Calculated properties

Q: What does SevenNet-l3i5 (machine-learned potential) give for rhombohedral ZnSc2SnO6 (R3)?
A: The compression modulus is 145 GPa.

Task: estimate the r2SCAN result for tetragonal TiRu4Ge3 (I4/mmm).
Answer: compression modulus 239 GPa